Simulation summary

* In-Ga-Zn oxide (amorphous, 1:2:1 metal atomic ratio), Zn atom (neighbours O at 1.87, 1.93 and 1.93 Å; nearest metal Ga at 3.13 Å; 2.02 Å from the defect) at an O vacancy with two H 2.4 and 2.7 Å away (charge +1; as H2; the missing O was bonded to 1 In, 1 Ga and 1 Zn; the metals nearest to the vacant site are Ga at 2.0 Å, Zn at 2.0 Å, In at 2.9 Å, Ga at 3.1 Å and Ga at 3.2 Å): HSE06 on r²SCAN geometries (remark: not checked against measurements; a learned potential made the glass; the isotropic part lacks core polarization; this form is never the stable one in HSE06) isotropic HFCC of ⁶⁷Zn 80.1 MHz, principal ⁶⁷Zn hyperfine coupling constant of smallest magnitude 73.2 MHz, principal ⁶⁷Zn hyperfine coupling constant of intermediate magnitude 75.3 MHz, principal value of A(⁶⁷Zn) with the largest magnitude 91.6 MHz
* In-Ga-Zn oxide (amorphous, 1:1:4 metal atomic ratio), Zn atom (neighbours O at 1.95, 1.97 and 1.97 Å; nearest metal Zn at 2.72 Å; 2.11 Å from the defect) at an O vacancy (charge +1; the missing O was bonded to 4 Zn; nearest metals Zn at 1.8 Å, Zn at 2.1 Å, Zn at 3.1 Å, Zn at 3.2 Å and In at 3.4 Å): LAK on r²SCAN geometries (remark: not checked against measurements; a learned potential made the glass; it may ionize in a larger cell; the isotropic part lacks core polarization; this form is never the stable one in HSE06) isotropic HFCC of ⁶⁷Zn 246 MHz, principal ⁶⁷Zn hyperfine coupling constant of smallest magnitude 236 MHz, principal ⁶⁷Zn hyperfine coupling constant of intermediate magnitude 237 MHz, principal value of A(⁶⁷Zn) with the largest magnitude 266 MHz
* amorphous Ga-Zn oxide (Ga:Zn = 2:1), Zn atom (neighbours O at 1.96, 1.98, 1.98, 2.02 and 2.36 Å; nearest metal Ga at 3.07 Å; 2.06 Å from the defect) at an O vacancy with one H 3.6 Å away (charge 0; as H on metal; the missing O was bonded to 2 Ga and 1 Zn; the metals nearest to the vacant site are Ga at 1.6 Å, Ga at 1.8 Å, Zn at 2.1 Å, Ga at 3.2 Å and Ga at 3.3 Å): DFT-r2SCAN (remark: not checked against measurements; a learned potential made the glass; the isotropic part lacks core polarization; this form is never the stable one in HSE06) isotropic HFCC of ⁶⁷Zn -5.1 MHz, principal ⁶⁷Zn hyperfine coupling constant of smallest magnitude -4.7 MHz, principal ⁶⁷Zn hyperfine coupling constant of intermediate magnitude -5.2 MHz, principal value of A(⁶⁷Zn) with the largest magnitude -5.4 MHz
* amorphous gallium zinc oxide with an atomic Ga:Zn ratio of 1:5, Zn atom (neighbours O at 1.94, 1.96, 2.00 and 2.09 Å; nearest metal Ga at 2.86 Å; 4.67 Å from the defect) at an O vacancy with one H 2.4 Å away (charge 0; as H on metal; the missing O was bonded to 1 Ga and 3 Zn; the metals nearest to the vacant site are Ga at 1.7 Å, Zn at 2.1 Å, Zn at 2.1 Å, Zn at 2.5 Å and Ga at 3.2 Å): DFT-r2SCAN (remark: not checked against measurements; a learned potential made the glass; the isotropic part lacks core polarization; this form is never the stable one in HSE06) isotropic HFCC of ⁶⁷Zn 5.5 MHz, principal ⁶⁷Zn hyperfine coupling constant of smallest magnitude 4.9 MHz, principal ⁶⁷Zn hyperfine coupling constant of intermediate magnitude 5.1 MHz, principal value of A(⁶⁷Zn) with the largest magnitude 6.4 MHz